Computed values

the gas-phase protolysis Zr(NH2)F3 + NH3 → Zr(NH2)2F2 + HF | ωB97X-D3(BJ) | Zr-F distance (reacting bond in the first reactant) 1.91 Å | Zr-F Mayer bond order (reacting bond in the first reactant) 0.90 | Hirshfeld charge on the Zr in the first reactant 0.97 e | H-N distance (reacting bond in the second reactant) 1.01 Å | H-N Mayer bond order (reacting bond in the second reactant) 1.00